Relaxed structures from a DFT study of Sn on Ga's site at the As core of the Frank partial of vacancy type in GaAs (F-43m)

They can include metastable forms and reference structures, such as a clean host or a free molecule. Learned potentials proposed many of the starting structures, and made any amorphous part.

The defect in the dipole's cell (As308Ga307Sn, charge -1), relaxed in r2SCAN:
616
Lattice="21.3215 -21.2769 -1.8854 20.0624 21.2769 1.9412 0 0 16.0337" pbc="T T T"
As 23.978 -11.878 0.05
Ga 26.299 -11.041 0.031
As 26.299 -8.581 0.032
Ga 28.545 -7.607 0.011
As 33.072 -7.434 0.034
Ga 7.864 -6.643 0.045
As 28.517 -5.198 0.021
Ga 24.014 -4.544 0.039
As 7.906 -4.178 0.039
Ga 30.562 -3.871 0.034
As 35.284 -3.724 0.049
Ga 10.272 -3.631 -0.033
Ga 3.357 -2.962 0.03
As 24.098 -2.109 0.037
Ga 29.544 -1.693 0.038
Ga 26.364 -1.227 0.017
As 3.498 -0.478 0.043
As 37.712 -0.35 0.048
As 19.108 -18.342 0.089
Ga 21.497 -17.582 0.092
As 21.588 -15.119 0.071
Ga 23.949 -14.344 0.062
Ga 16.951 -14.103 0.076
As 17.007 -11.638 0.07
Ga 19.354 -10.953 0.064
Ga 12.433 -10.41 0.076
As 19.385 -8.502 0.061
As 12.448 -7.958 0.087
Ga 21.708 -7.759 0.051
Ga 14.815 -7.399 0.059
Ga 35.275 -6.247 0.054
As 21.713 -5.312 0.051
As 14.845 -4.966 0.06
Ga 17.19 -4.34 0.066
Ga 37.641 -2.845 0.055
As 17.246 -1.915 0.089
Ga 19.562 -1.18 0.066
Ga 12.645 -0.67 0.115
As 12.449 1.673 0.949
Ga 9.477 7.58 1.811
As 7.372 6.18 1.938
As 14.076 7.685 1.928
As 9.541 10.04 1.879
As 16.306 11.037 1.949
Ga 11.683 11.356 1.916
Ga 27.47 -14.295 2.035
As 27.486 -11.789 2.04
Ga 29.692 -10.613 2.018
As 29.769 -8.152 2.032
Ga 25.16 -7.765 2.039
Ga 31.892 -6.768 2.043
As 25.157 -5.312 2.041
Ga 27.418 -4.379 2.026
As 31.897 -4.261 2.038
As 4.495 -3.851 2.034
Ga 34.058 -2.922 2.047
As 27.726 -1.946 2.027
Ga 22.995 -1.25 2.046
As 34.072 -0.295 2.04
Ga 4.805 0.304 2.033
Ga 38.954 0.455 2.049
Ga 31.881 1 2.029
As 22.991 1.178 2.044
Ga 25.301 1.952 2.032
As 4.978 2.807 2.005
As 32.161 3.48 2.02
Ga 7.389 3.606 2.001
Ga 34.546 4.034 2.022
As 25.302 4.358 2.023
As 18.535 4.533 2.05
Ga 27.649 4.924 2.02
Ga 20.829 5.309 2.026
As 34.656 6.519 2.012
As 27.726 7.356 2.005
As 20.844 7.746 1.995
Ga 30.105 7.857 2.008
Ga 23.16 8.48 1.998
Ga 16.326 8.595 1.971
As 30.128 10.311 1.999
As 23.187 10.921 1.984
Ga 25.528 11.6 1.989
Ga 18.611 11.871 1.966
As 25.562 14.044 1.979
As 18.639 14.327 1.955
Ga 20.979 15.104 1.967
As 21.047 17.562 1.958
As 22.683 -18.411 2.099
Ga 17.942 -17.491 2.093
As 25.127 -15.156 2.067
As 18.068 -15.012 2.08
Ga 20.431 -14.281 2.077
As 20.487 -11.816 2.067
As 13.55 -11.34 2.07
Ga 22.825 -11.049 2.056
Ga 15.903 -10.722 2.073
As 22.849 -8.588 2.053
As 15.926 -8.272 2.074
As 8.959 -7.581 2.053
Ga 18.273 -7.629 2.066
Ga 11.307 -6.979 2.063
As 18.298 -5.191 2.07
As 11.322 -4.5 2.067
Ga 20.612 -4.46 2.058
Ga 13.73 -4.139 2.073
Ga 6.88 -3.186 2.056
As 20.687 -2.021 2.061
As 13.697 -1.743 2.092
Ga 16.072 -1.12 2.087
As 7.141 -0.69 2.05
Ga 18.551 2.109 2.058
As 16.289 1.282 2.174
Ga 13.943 5.295 2.17
As 11.536 4.768 2.514
As 12.71 1.482 3.433
As 10.846 6.898 3.693
Ga 12.883 8.304 3.919
As 12.889 10.736 3.928
As 15.15 14.261 3.944
As 17.505 17.603 3.948
As 19.967 20.874 3.946
Ga 26.287 -11.042 4.043
As 26.291 -8.579 4.046
As 12.45 -7.948 4.044
Ga 28.522 -7.577 4.028
As 33.077 -7.446 4.046
As 28.504 -5.177 4.038
Ga 24.017 -4.545 4.049
Ga 30.559 -3.87 4.038
As 35.284 -3.725 4.049
Ga 3.351 -2.966 4.03
Ga 29.541 -1.691 4.018
Ga 26.369 -1.235 4.048
As 3.487 -0.482 4.004
Ga 1.156 0.393 3.997
As 30.542 0.503 4.038
Ga 35.364 0.522 4.035
As 26.4 1.148 4.045
Ga 21.866 2.02 4.049
As 8.546 2.606 4.043
As 35.621 3.052 4.031
Ga 3.756 3.642 3.99
As 28.738 4.114 4.043
As 21.913 4.453 4.038
Ga 31.126 4.477 4.037
Ga 24.221 5.192 4.043
As 31.213 6.934 4.017
Ga 33.577 7.478 4.019
As 24.271 7.62 4.002
As 17.431 7.787 3.992
Ga 26.612 8.271 3.988
Ga 19.729 8.589 4.001
As 26.642 10.703 3.987
As 19.746 11.036 3.978
Ga 29.018 11.24 3.998
Ga 15.13 11.784 3.954
Ga 22.072 11.793 3.985
As 22.117 14.247 3.975
Ga 24.47 14.958 3.985
Ga 17.467 15.135 3.957
Ga 19.873 18.399 3.956
As 19.111 -18.343 4.101
Ga 21.5 -17.587 4.104
As 21.588 -15.122 4.084
Ga 23.947 -14.349 4.074
Ga 16.948 -14.11 4.082
As 23.971 -11.881 4.063
As 17.006 -11.645 4.074
Ga 19.353 -10.955 4.072
Ga 12.438 -10.4 4.059
As 19.386 -8.504 4.069
Ga 21.71 -7.76 4.059
Ga 14.815 -7.383 4.086
Ga 7.864 -6.658 4.062
Ga 35.277 -6.249 4.058
As 21.716 -5.313 4.06
As 14.84 -4.948 4.098
Ga 17.189 -4.34 4.079
As 7.901 -4.196 4.068
Ga 37.64 -2.845 4.062
As 24.1 -2.111 4.052
As 17.246 -1.919 4.073
Ga 19.558 -1.17 4.053
As 37.712 -0.349 4.052
As 19.565 1.263 4.092
Ga 15.003 2.133 4.054
As 15.157 4.522 4.097
Ga 17.422 5.356 4.054
Ga 10.266 -3.668 4.173
Ga 12.68 -0.82 4.151
Ga 8.227 0.098 4.151
Ga 11.008 3.137 4.259
As 10.329 -1.254 4.818
Ga 28.617 1.823 4.8
Ga 9.553 7.35 5.808
As 9.603 9.899 5.843
As 7.351 6.144 5.907
As 13.99 7.551 5.948
Ga 11.682 11.337 5.929
As 27.495 -11.804 6.038
Ga 29.719 -10.655 5.964
As 29.779 -8.175 6.009
Ga 31.891 -6.763 6.04
Ga 27.415 -4.372 6.047
As 31.892 -4.249 6.045
As 4.466 -3.861 6.041
As 27.747 -1.944 6.047
As 34.133 -0.327 6.048
Ga 4.662 0.327 6.028
Ga 31.94 0.874 6.04
As 22.945 1.167 6.049
Ga 25.226 1.911 6.039
As 4.952 2.811 5.997
As 32.156 3.412 6.028
Ga 7.373 3.596 6.021
Ga 34.529 4.023 6.033
As 25.341 4.34 6.028
Ga 27.673 5.057 6.025
Ga 20.805 5.295 6.043
As 34.652 6.509 6.024
As 27.711 7.453 6.012
As 20.854 7.735 6
Ga 30.108 7.879 6.015
Ga 16.243 8.531 5.989
Ga 23.167 8.479 6.005
As 30.134 10.33 6.008
As 23.188 10.918 5.991
As 16.282 10.992 5.965
Ga 25.532 11.579 5.998
Ga 18.59 11.849 5.978
As 25.563 14.029 5.991
As 18.627 14.311 5.966
Ga 20.969 15.095 5.974
As 21.04 17.557 5.964
As 22.693 -18.409 6.114
Ga 17.939 -17.489 6.1
As 25.142 -15.155 6.078
As 18.064 -15.01 6.089
Ga 20.426 -14.28 6.085
Ga 27.501 -14.315 6.051
As 20.484 -11.816 6.076
As 13.541 -11.323 6.076
Ga 22.821 -11.047 6.067
Ga 15.902 -10.737 6.079
As 22.847 -8.587 6.064
As 15.928 -8.293 6.078
Ga 25.157 -7.761 6.051
As 8.974 -7.589 6.067
Ga 18.272 -7.636 6.075
Ga 11.358 -7.105 6.076
As 25.157 -5.309 6.053
As 18.295 -5.2 6.078
As 11.408 -4.68 6.083
Ga 20.607 -4.464 6.064
Ga 13.741 -4.027 6.103
Ga 6.833 -3.181 6.058
Ga 34.074 -2.939 6.054
As 20.657 -2.028 6.065
As 13.847 -1.584 6.148
Ga 22.969 -1.261 6.054
Ga 16.191 -1.039 6.086
As 6.911 -0.661 6.082
Ga 38.96 0.453 6.06
As 16.049 1.366 6.13
Ga 18.381 2.114 6.075
As 18.504 4.538 6.072
Ga 13.874 5.105 6.085
As 12.099 3.458 6.387
As 10.36 -1.2 7.346
Ga 28.617 1.823 7.273
As 10.707 6.895 7.859
Ga 12.813 8.24 7.939
As 12.877 10.695 7.937
Ga 26.297 -11.04 8.047
As 26.298 -8.58 8.05
Ga 28.544 -7.604 8.028
As 33.071 -7.432 8.049
As 28.518 -5.197 8.04
Ga 10.274 -3.626 7.982
Ga 3.355 -2.962 8.047
Ga 26.359 -1.229 8.037
Ga 8.291 0.209 7.976
Ga 1.161 0.394 8.035
As 30.541 0.503 8.039
As 26.4 1.152 8.032
As 19.565 1.258 8.045
As 8.592 2.817 8.035
As 35.62 3.05 8.037
Ga 3.775 3.643 8.006
As 28.736 4.119 8.012
As 21.921 4.45 8.04
Ga 31.126 4.477 8.017
Ga 24.227 5.19 8.016
As 31.212 6.934 8.017
Ga 33.573 7.49 8.023
As 24.269 7.618 8.014
As 17.443 7.785 7.986
Ga 26.61 8.268 8.034
Ga 19.737 8.585 7.994
As 26.639 10.699 8.013
As 19.748 11.032 7.982
Ga 29.013 11.236 8.014
Ga 15.108 11.78 7.959
Ga 22.072 11.79 7.991
As 22.111 14.243 7.981
As 15.145 14.262 7.953
Ga 24.46 14.951 7.988
Ga 17.464 15.138 7.965
As 17.507 17.607 7.956
Ga 19.878 18.403 7.967
As 19.989 20.878 7.958
As 19.108 -18.342 8.106
Ga 21.496 -17.582 8.11
As 21.587 -15.119 8.089
Ga 23.948 -14.344 8.079
Ga 16.95 -14.105 8.094
As 23.977 -11.878 8.067
As 17.006 -11.64 8.087
Ga 19.354 -10.955 8.081
Ga 12.433 -10.414 8.092
As 19.385 -8.505 8.078
As 12.449 -7.962 8.103
Ga 21.708 -7.759 8.069
Ga 14.816 -7.401 8.076
Ga 7.866 -6.644 8.062
Ga 35.274 -6.246 8.07
As 21.713 -5.312 8.068
As 14.848 -4.969 8.079
Ga 24.013 -4.543 8.057
Ga 17.19 -4.334 8.081
As 7.909 -4.178 8.054
Ga 30.561 -3.868 8.053
As 35.283 -3.723 8.066
Ga 37.64 -2.845 8.072
As 24.093 -2.109 8.055
As 17.24 -1.913 8.102
Ga 29.54 -1.692 8.056
Ga 19.553 -1.174 8.081
Ga 12.678 -0.608 8.107
As 3.494 -0.478 8.06
As 37.71 -0.35 8.065
Ga 35.364 0.521 8.061
Ga 21.863 2.017 8.052
Ga 10.668 4.399 8.136
As 15.1 4.528 8.116
Ga 17.374 5.356 8.079
Ga 14.931 2.124 8.216
As 12.58 1.732 8.861
Ga 9.476 7.579 9.823
As 14.082 7.67 9.937
As 9.54 10.039 9.895
Ga 11.681 11.359 9.929
Ga 29.692 -10.611 10.033
As 29.769 -8.151 10.048
Ga 27.415 -4.378 10.043
As 27.722 -1.946 10.045
Ga 4.81 0.305 10.044
Ga 31.882 0.998 10.046
Ga 25.302 1.952 10.047
As 4.977 2.808 10.024
As 32.16 3.479 10.037
Ga 7.388 3.604 10.028
Ga 34.545 4.033 10.039
As 25.301 4.358 10.039
Ga 27.648 4.922 10.036
Ga 20.824 5.307 10.041
As 7.371 6.18 9.954
As 34.655 6.517 10.029
As 27.725 7.355 10.022
As 20.844 7.744 10.011
Ga 30.105 7.855 10.025
Ga 23.159 8.48 10.014
Ga 16.325 8.593 9.98
As 30.128 10.308 10.016
As 23.188 10.921 10
As 16.306 11.035 9.965
Ga 25.528 11.6 10.006
Ga 18.61 11.87 9.982
As 25.563 14.045 9.996
As 18.638 14.326 9.972
Ga 20.978 15.103 9.984
As 21.046 17.562 9.975
As 22.683 -18.411 10.116
Ga 17.941 -17.491 10.11
As 25.127 -15.156 10.084
As 18.067 -15.013 10.098
Ga 20.43 -14.281 10.095
Ga 27.471 -14.294 10.052
As 20.486 -11.817 10.085
As 27.486 -11.788 10.056
As 13.55 -11.342 10.087
Ga 22.824 -11.049 10.073
Ga 15.903 -10.723 10.091
As 22.848 -8.589 10.07
As 15.925 -8.272 10.092
Ga 25.159 -7.765 10.057
As 8.96 -7.581 10.069
Ga 18.273 -7.632 10.082
Ga 11.309 -6.979 10.075
Ga 31.892 -6.766 10.059
As 25.156 -5.312 10.058
As 18.298 -5.195 10.082
As 11.325 -4.502 10.076
Ga 20.61 -4.459 10.074
As 31.897 -4.259 10.055
Ga 13.73 -4.124 10.082
As 4.499 -3.847 10.051
Ga 6.886 -3.181 10.067
Ga 34.057 -2.922 10.064
As 20.682 -2.02 10.074
As 13.697 -1.728 10.088
Ga 22.987 -1.25 10.062
Ga 16.067 -1.078 10.089
As 7.152 -0.681 10.058
As 34.072 -0.295 10.057
Ga 38.953 0.455 10.066
As 22.992 1.178 10.054
As 16.253 1.316 10.078
Ga 18.518 2.1 10.066
As 18.535 4.528 10.056
Ga 13.969 5.275 10.137
As 11.555 4.764 10.537
As 12.721 1.485 11.383
As 10.849 6.895 11.703
Ga 12.884 8.307 11.916
As 12.889 10.738 11.939
Ga 28.522 -7.575 12.044
Ga 3.353 -2.964 12.047
Ga 29.538 -1.69 12.033
As 3.493 -0.482 12.019
Ga 1.16 0.393 12.012
Ga 15 2.145 11.968
As 35.62 3.051 12.048
Ga 3.757 3.642 12.01
As 31.212 6.932 12.035
Ga 33.577 7.477 12.036
As 24.272 7.621 12.019
As 17.434 7.789 12.005
Ga 26.613 8.272 12.005
Ga 19.731 8.591 12.014
As 26.643 10.704 12.004
As 19.747 11.037 11.993
Ga 29.019 11.24 12.015
Ga 15.13 11.785 11.968
Ga 22.074 11.795 12.001
As 22.119 14.249 11.991
As 15.15 14.262 11.96
Ga 24.473 14.961 12.001
Ga 17.468 15.135 11.973
As 17.504 17.603 11.965
Ga 19.872 18.399 11.973
As 19.966 20.874 11.964
As 19.111 -18.343 12.117
Ga 21.5 -17.587 12.121
As 21.588 -15.123 12.101
Ga 23.948 -14.349 12.091
Ga 16.948 -14.11 12.099
As 23.971 -11.881 12.079
As 17.006 -11.645 12.092
Ga 19.353 -10.955 12.089
Ga 26.287 -11.041 12.06
Ga 12.439 -10.399 12.076
As 26.291 -8.579 12.063
As 19.385 -8.504 12.086
As 12.45 -7.947 12.06
Ga 21.709 -7.76 12.076
Ga 14.813 -7.378 12.102
As 33.077 -7.446 12.061
Ga 7.867 -6.654 12.077
Ga 35.277 -6.249 12.074
As 21.714 -5.314 12.076
As 28.505 -5.176 12.053
As 14.836 -4.94 12.111
Ga 24.015 -4.545 12.064
Ga 17.188 -4.341 12.085
As 7.905 -4.191 12.081
Ga 30.559 -3.866 12.054
As 35.284 -3.725 12.066
Ga 37.641 -2.845 12.079
As 24.094 -2.11 12.066
As 17.244 -1.921 12.066
Ga 19.556 -1.173 12.07
Ga 26.362 -1.237 12.061
Ga 12.685 -0.8 12.142
As 37.712 -0.349 12.07
As 30.542 0.502 12.053
Ga 35.364 0.522 12.053
As 26.398 1.146 12.061
As 19.573 1.26 12.086
Ga 21.872 2.02 12.058
As 8.559 2.608 12.062
As 28.737 4.113 12.059
As 15.16 4.528 12.101
As 21.914 4.454 12.052
Ga 31.126 4.476 12.055
Ga 24.222 5.192 12.059
Ga 17.425 5.358 12.053
Ga 10.272 -3.662 12.175
Ga 8.241 0.101 12.162
Ga 11.035 3.108 12.257
As 10.341 -1.253 12.814
Ga 28.615 1.821 12.814
Ga 9.556 7.353 13.818
As 7.355 6.147 13.921
As 9.604 9.901 13.856
Ga 11.684 11.337 13.942
Ga 29.721 -10.656 13.98
As 29.779 -8.176 14.024
Ga 4.671 0.325 14.042
As 16.122 1.324 14.004
As 4.958 2.811 14.013
As 32.156 3.412 14.047
Ga 7.38 3.601 14.037
As 25.342 4.34 14.045
Ga 13.845 5.138 14.049
Ga 27.674 5.057 14.041
As 34.652 6.509 14.042
As 27.711 7.454 14.029
As 13.986 7.577 13.955
As 20.857 7.739 14.016
Ga 30.108 7.88 14.032
Ga 16.247 8.536 13.998
Ga 23.17 8.481 14.021
As 30.134 10.331 14.025
As 23.19 10.92 14.007
As 16.284 10.997 13.981
Ga 25.534 11.581 14.014
Ga 18.592 11.852 13.993
As 25.566 14.031 14.008
As 18.629 14.313 13.982
Ga 20.97 15.097 13.991
As 21.042 17.558 13.98
As 22.695 -18.409 14.13
Ga 17.94 -17.489 14.117
As 25.144 -15.156 14.094
As 18.065 -15.01 14.106
Ga 20.427 -14.28 14.102
Ga 27.504 -14.314 14.067
As 20.485 -11.815 14.093
As 27.496 -11.803 14.054
As 13.54 -11.32 14.093
Ga 22.822 -11.047 14.084
Ga 15.901 -10.735 14.096
As 22.847 -8.587 14.08
As 15.927 -8.29 14.093
Ga 25.157 -7.761 14.067
As 8.975 -7.585 14.083
Ga 18.271 -7.634 14.091
Ga 11.359 -7.1 14.091
Ga 31.893 -6.766 14.057
As 25.157 -5.309 14.068
As 18.292 -5.197 14.091
As 11.405 -4.676 14.095
Ga 20.606 -4.466 14.081
Ga 27.415 -4.372 14.061
As 31.893 -4.252 14.061
Ga 13.737 -4.019 14.117
As 4.469 -3.86 14.058
Ga 6.836 -3.18 14.071
Ga 34.074 -2.94 14.071
As 20.658 -2.029 14.081
As 27.747 -1.944 14.06
Ga 22.97 -1.261 14.069
Ga 16.193 -1.092 14.093
As 6.919 -0.663 14.091
As 34.132 -0.328 14.065
Ga 38.963 0.453 14.076
Ga 31.94 0.874 14.055
As 22.944 1.167 14.064
Ga 25.226 1.912 14.054
Ga 18.444 2.125 14.08
Ga 34.529 4.022 14.051
As 18.508 4.547 14.08
Ga 20.815 5.299 14.058
As 13.837 -1.569 14.161
As 12.111 3.468 14.395
Ga 28.617 1.825 15.287
As 10.344 -1.209 15.358
As 10.71 6.913 15.875
Ga 8.284 0.212 16.001
As 26.4 1.154 16.05
As 8.607 2.825 16.046
Ga 3.777 3.641 16.021
As 28.737 4.12 16.029
Ga 31.127 4.479 16.034
Ga 24.23 5.191 16.033
As 31.212 6.936 16.034
Ga 33.573 7.492 16.04
As 24.27 7.62 16.031
As 17.446 7.801 16.003
Ga 12.812 8.254 15.955
Ga 19.744 8.593 16.011
As 12.88 10.705 15.954
As 26.64 10.701 16.03
As 19.75 11.037 15.999
Ga 29.013 11.24 16.03
Ga 15.111 11.785 15.976
Ga 22.075 11.792 16.008
As 22.112 14.244 15.998
As 15.147 14.266 15.97
Ga 24.461 14.952 16.005
Ga 17.466 15.14 15.982
As 17.509 17.608 15.973
Ga 19.88 18.405 15.983
As 19.994 20.88 15.974
Ga 1.165 0.394 16.052
As 30.541 0.503 16.054
Ga 35.364 0.521 16.078
As 19.573 1.254 16.066
Ga 21.873 2.018 16.072
As 35.621 3.05 16.054
Ga 10.657 4.425 16.127
As 21.923 4.452 16.057
As 15.085 4.675 16.128
Ga 17.417 5.376 16.097
Ga 26.611 8.269 16.05
Sn 14.902 2.119 16.188
